| Compound | System | Functional | Remark | Result |
|---|---|---|---|---|
| a-SiCN:H (39 at.% H, Si₃₆N₂₂C₂₈H₅₄) | reaction Si-C + HF → Si-F + H-C of one molecule with one Si-C bond, single typical site, bond length 1.91 Å, target Si coordination: 1 N and 3 C, leaving C coordination: 4 Si, angles to the bond at C: 99°, 102°, 108° | r2SCAN+rVV10 | this method missed its lab check on reaction energies; the glass is a bond-switching model | ΔGr (T = 25 °C, pi = 1 bar for every gas) -0.04 eV; ΔGr (T = 400 °C, pi = 1 bar for every gas) 0.55 eV; ΔGr (T = 900 °C, pi = 1 bar for every gas) 1.30 eV |
| borophosphosilicate glass (Si₂₈B₆P₄O₇₅, B:P:Si = 3:2:14) | reaction B-O + H2O → B-OH + H-O of one molecule with one B-O bond, one typical site, d(B–O) = 1.37 Å, ∠B–O–Si = 138°, attacked B coordination 3 O, leaving O coordination 1 B + 1 Si | r2SCAN+rVV10 | this method missed its lab check on reaction energies; the glass is a bond-switching model | ΔGr (T = 25 °C, pi = 1 bar for every gas) 0.27 eV; ΔGr (T = 400 °C, pi = 1 bar for every gas) 0.86 eV; ΔGr (T = 900 °C, pi = 1 bar for every gas) 1.60 eV |
| hydrogenated amorphous silicon nitride (SiN:H) with 20% H (modelled as Si44N62H26) | reaction Si-N + H2O → Si-OH + H-N of one molecule with one Si-N bond, at one 1.76 Å bond picked as typical, with the attacked Si bonded to 4 N, and the leaving N to 3 Si at angles of 120° and 122° to the bond | r2SCAN+rVV10 | this method missed its lab check on reaction energies; the glass is a bond-switching model; other bonds change too; the attacked bond doesn't fully break | ΔGr (T = 25 °C, pi = 1 bar for every gas) 1.97 eV; ΔGr (T = 400 °C, pi = 1 bar for every gas) 2.65 eV; ΔGr (T = 900 °C, pi = 1 bar for every gas) 3.54 eV |
| Si₃₂C₁₆O₄₈H₃₂ supercell representing OSG (SiCOH) with one CH₂ bridge per three oxygen bridges | reaction Si-O + HBr → Si-Br + H-O of one molecule with one Si-O bond, one site picked for a low-lying TS, d(Si–O) = 1.64 Å, ∠Si–O–Si = 135°, attacked Si bound to 3 O + 1 C, leaving O to 2 Si | r2SCAN+rVV10 | this method missed its lab check on reaction energies; the glass is a bond-switching model | ΔGr (T = 25 °C, pi = 1 bar for every gas) 0.92 eV; ΔGr (T = 400 °C, pi = 1 bar for every gas) 1.46 eV; ΔGr (T = 900 °C, pi = 1 bar for every gas) 2.14 eV |
| Si₂₇C₁₈O₄₅H₅₄ model of porous organosilicate glass (SiCOH) with two methyls for every three silicon atoms | reaction Si-CH3 + H2O → Si-OH + CH4 of one molecule with one Si-CH3 bond, attack at the Si of one SiO3C1 unit, 1.84 Å bond taken as typical, leaving C attached to 3 H and 1 Si at 111°, 111° and 111° to this bond | r2SCAN+rVV10 | this method missed its lab check on reaction energies; the glass is a bond-switching model | Gibbs free energy of reaction at 25 °C with the byproduct released to the gas phase and each gas at 1 bar -1.08 eV; Gibbs free energy of reaction at 400 °C with the byproduct released to the gas phase and each gas at 1 bar -1.00 eV; Gibbs free energy of reaction at 900 °C with the byproduct released to the gas phase and each gas at 1 bar -0.89 eV |
| amorphous SiBCN containing 8 atomic percent hydrogen (modeled as Si₂₈B₂₄N₅₄C₈H₁₀) | reaction Si-C + H2O → Si-OH + H-C of one molecule with one Si-C bond, single typical site, bond length 2.01 Å, target Si coordination: 2 N and 2 C, leaving C coordination: 4 Si, angles to the bond at C: 91°, 115°, 117° | r2SCAN+rVV10 | this method missed its lab check on reaction energies; the glass is a bond-switching model; other bonds change too; this glass's gap and easiest reactions may be those of defects | ΔGr (T = 25 °C, pi = 1 bar for every gas) 1.85 eV; ΔGr (T = 400 °C, pi = 1 bar for every gas) 2.56 eV; ΔGr (T = 900 °C, pi = 1 bar for every gas) 3.48 eV |
| OSG (SiCOH) with one methyl group per Si atom (modeled as Si₂₂C₂₂O₃₃H₆₆) | reaction Si-CH3 + HCl → Si-Cl + CH4 of one molecule with one Si-CH3 bond, attack at the Si of one SiO3C1 unit, 1.84 Å bond taken as typical, leaving C attached to 3 H and 1 Si at 110°, 111° and 112° to this bond | r2SCAN+rVV10 | this method missed its lab check on reaction energies; the glass is a bond-switching model | Gibbs free energy of reaction at 25 °C with the byproduct released to the gas phase and each gas at 1 bar -1.05 eV; Gibbs free energy of reaction at 400 °C with the byproduct released to the gas phase and each gas at 1 bar -1.03 eV; Gibbs free energy of reaction at 900 °C with the byproduct released to the gas phase and each gas at 1 bar -0.96 eV |
| hydrogenated amorphous silicon-carbon alloy (a-SiC:H) with 42 at.% H (model composition Si₄₀C₄₄H₆₀) | reaction Si-Si + H2 → Si-H + H-Si of one molecule with one Si-Si bond, at one 2.4 Å bond picked as typical, with the attacked Si bonded to 3 C and 1 Si, and the leaving Si to 1 H, 1 C and 2 Si at angles of 106°, 107° and 115° to the bond | r2SCAN+rVV10 | this method missed its lab check on reaction energies; the glass is a bond-switching model | ΔGr (T = 25 °C, pi = 1 bar for every gas) 1.39 eV; ΔGr (T = 400 °C, pi = 1 bar for every gas) 1.90 eV; ΔGr (T = 900 °C, pi = 1 bar for every gas) 2.59 eV |
| amorphous Hf2Si2O5N2 | reaction Hf-O + H2O → Hf-OH + H-O of one molecule with one Hf-O bond, at one 2.02 Å bond picked for a low transition state, with the attacked Hf bonded to 3 O and 2 N, and the leaving O to 3 Hf at angles of 122° and 133° to the bond | r2SCAN+rVV10 | this method missed its lab check on reaction energies; a learned potential made the glass; other bonds change too; the search is unsure in glasses with a metal; the attacked bond doesn't fully break | ΔGr (T = 25 °C, pi = 1 bar for every gas) -1.51 eV; ΔGr (T = 400 °C, pi = 1 bar for every gas) -0.87 eV; ΔGr (T = 900 °C, pi = 1 bar for every gas) -0.06 eV |
| Si₂N₂O in the amorphous state | reaction Si-N + HF → Si-F + H-N of one molecule with one Si-N bond, a single typical 1.75 Å bond between the attacked Si (bound to 4 N) and the leaving N (bound to 3 Si, angles to the bond 109° and 121°) | r2SCAN+rVV10 | this method missed its lab check on reaction energies; a learned potential made the glass; the attacked bond doesn't fully break | ΔGr (T = 25 °C, pi = 1 bar for every gas) 0.71 eV; ΔGr (T = 400 °C, pi = 1 bar for every gas) 1.32 eV; ΔGr (T = 900 °C, pi = 1 bar for every gas) 2.12 eV |
| amorphous Zr2Al2O7 | reaction Zr-O + HF → Zr-F + H-O of one molecule with one Zr-O bond, at one 2.38 Å bond picked as typical, with the attacked Zr bonded to 7 O, and the leaving O to 1 Al and 3 Zr at angles of 87°, 90° and 129° to the bond | r2SCAN+rVV10 | this method missed its lab check on reaction energies; a learned potential made the glass; other bonds change too; the search is unsure in glasses with a metal; the molecule splits at another bond first | ΔGr (T = 25 °C, pi = 1 bar for every gas) 0.51 eV; ΔGr (T = 400 °C, pi = 1 bar for every gas) 1.12 eV; ΔGr (T = 900 °C, pi = 1 bar for every gas) 1.92 eV |
| fluorosilicate glass (SiOF) with 7% F (modelled as Si36F8O68) | reaction Si-O + HCl → Si-Cl + H-O of one molecule with one Si-O bond, at one 1.6 Å bond picked as typical, with the attacked Si bonded to 3 O and 1 F, and the leaving O to 2 Si at an angle of 136° to the bond | r2SCAN+rVV10 | this method missed its lab check on reaction energies; the glass is a bond-switching model | ΔGr (T = 25 °C, pi = 1 bar for every gas) 1.24 eV; ΔGr (T = 400 °C, pi = 1 bar for every gas) 1.80 eV; ΔGr (T = 900 °C, pi = 1 bar for every gas) 2.52 eV |
| amorphous Al2SiO5 | reaction Al-O + HF → Al-F + H-O of one molecule with one Al-O bond, at one 1.72 Å bond picked for a low transition state, with the attacked Al bonded to 4 O, and the leaving O to 1 Si and 1 Al at an angle of 121° to the bond | r2SCAN+rVV10 | this method missed its lab check on reaction energies; a learned potential made the glass; other bonds change too; the search is unsure in glasses with a metal; the attacked bond doesn't fully break | ΔGr (T = 25 °C, pi = 1 bar for every gas) -1.12 eV; ΔGr (T = 400 °C, pi = 1 bar for every gas) -0.53 eV; ΔGr (T = 900 °C, pi = 1 bar for every gas) 0.24 eV |
| Ta₃N₅ in the amorphous state | reaction Ta-N + HF → Ta-F + H-N of one molecule with one Ta-N bond, a single typical 2.07 Å bond between the attacked Ta (bound to 5 N) and the leaving N (bound to 3 Ta, angles to the bond 103° and 121°) | r2SCAN+rVV10 | this method missed its lab check on reaction energies; a learned potential made the glass; other bonds change too; the search is unsure in glasses with a metal; the molecule splits at another bond first; the attacked bond doesn't fully break | ΔGr (T = 25 °C, pi = 1 bar for every gas) -0.20 eV; ΔGr (T = 400 °C, pi = 1 bar for every gas) 0.39 eV; ΔGr (T = 900 °C, pi = 1 bar for every gas) 1.15 eV |
| CaMgSi₂O₆ in the amorphous state | reaction Mg-O + H2O → Mg-OH + H-O of one molecule with one Mg-O bond, at one 1.91 Å bond picked as typical, with the attacked Mg bonded to 4 O, and the leaving O to 1 Si, 1 Mg and 1 Ca at angles of 98° and 142° to the bond | r2SCAN+rVV10 | this method missed its lab check on reaction energies; a learned potential made the glass; other bonds change too; the search is unsure in glasses with a metal; the attacked bond doesn't fully break | ΔGr (T = 25 °C, pi = 1 bar for every gas) 1.18 eV; ΔGr (T = 400 °C, pi = 1 bar for every gas) 1.83 eV; ΔGr (T = 900 °C, pi = 1 bar for every gas) 2.66 eV |
| phosphosilicate glass (PSG) with P:Si = 1:8 (Si₃₂P₄O₇₄ model) | reaction Si-O + H2 → Si-H + H-O of one molecule with one Si-O bond, single typical site: bond length 1.63 Å, Si under attack with 4 O neighbors, departing O with 2 Si neighbors and a bond angle of 130° | r2SCAN+rVV10 | this method missed its lab check on reaction energies; the glass is a bond-switching model | ΔGr (T = 25 °C, pi = 1 bar for every gas) 1.98 eV; ΔGr (T = 400 °C, pi = 1 bar for every gas) 2.43 eV; ΔGr (T = 900 °C, pi = 1 bar for every gas) 3.03 eV |
| amorphous Al2O3 | reaction Al-O + NH3 → Al-NH2 + H-O of one molecule with one Al-O bond, at one 1.91 Å bond picked as typical, with the attacked Al bonded to 5 O, and the leaving O to 4 Al at angles of 91°, 92° and 156° to the bond | r2SCAN+rVV10 | this method missed its lab check on reaction energies; a learned potential made the glass; other bonds change too; the search is unsure in glasses with a metal; the attacked bond doesn't fully break | ΔGr (T = 25 °C, pi = 1 bar for every gas) 2.83 eV; ΔGr (T = 400 °C, pi = 1 bar for every gas) 3.48 eV; ΔGr (T = 900 °C, pi = 1 bar for every gas) 4.31 eV |
| Ga₂O₃ in the amorphous state | reaction Ga-O + H2O → Ga-OH + H-O of one molecule with one Ga-O bond, one site picked for a low-lying product, d(Ga–O) = 1.79 Å, ∠Ga–O–Ga = 103°, attacked Ga bound to 4 O, leaving O to 2 Ga | r2SCAN+rVV10 | this method missed its lab check on reaction energies; a learned potential made the glass; other bonds change too; the search is unsure in glasses with a metal; the attacked bond doesn't fully break | ΔGr (T = 25 °C, pi = 1 bar for every gas) -0.79 eV; ΔGr (T = 400 °C, pi = 1 bar for every gas) -0.17 eV; ΔGr (T = 900 °C, pi = 1 bar for every gas) 0.60 eV |
| amorphous SiO2 | reaction Si-O + H2S → Si-SH + H-O of one molecule with one Si-O bond, at one 1.63 Å bond picked for a low transition state, with the attacked Si bonded to 4 O, and the leaving O to 2 Si at an angle of 117° to the bond | r2SCAN+rVV10 | this method missed its lab check on reaction energies; a learned potential made the glass | ΔGr (T = 25 °C, pi = 1 bar for every gas) 1.20 eV; ΔGr (T = 400 °C, pi = 1 bar for every gas) 1.81 eV; ΔGr (T = 900 °C, pi = 1 bar for every gas) 2.58 eV |
| amorphous silicon nitride with excess silicon and 13 at.% incorporated H (SiN:H, simulated as Si₅₂N₅₆H₁₆) | reaction Si-N + HF → Si-F + H-N of one molecule with one Si-N bond, a single typical 1.75 Å bond between the attacked Si (bound to 4 N) and the leaving N (bound to 3 Si, angles to the bond 118° and 127°) | r2SCAN+rVV10 | this method missed its lab check on reaction energies; the glass is a bond-switching model; the attacked bond doesn't fully break | ΔGr (T = 25 °C, pi = 1 bar for every gas) 1.18 eV; ΔGr (T = 400 °C, pi = 1 bar for every gas) 1.78 eV; ΔGr (T = 900 °C, pi = 1 bar for every gas) 2.55 eV |